DFT results

An O atom (bonded to 2 In and 2 Zn; 3.14 Å from the defect) at an O vacancy (charge 0; the missing O was bonded to 2 In and 2 Zn; nearest metals In at 1.5 Å, Zn at 2.0 Å, In at 2.5 Å, Zn at 2.5 Å and Zn at 3.3 Å) in amorphous ternary oxide containing indium and zinc in a mole ratio of 1 to 5 was studied in DFT (r2SCAN) (remark: not checked against measurements; a learned potential made the glass; includes a lasting rearrangement of the glass; with the core hole its sign may differ), where its initial-state O 1s binding-energy shift (relative to its element's mean in the defect-free film) equals 0.52 eV and its initial-state O 1s binding-energy shift (relative to the same atom without the defect) equals 0.00 eV.

Within rev-vdW-DF2, atomic hydrogen adsorbed on the Ir(211) surface at a cyclopentadienyl precoverage of 1.6 nm⁻² (lateral cell area: 1.82 nm²) is found to have a shortest bond from adsorbate H to surface Ir of 1.79 Å.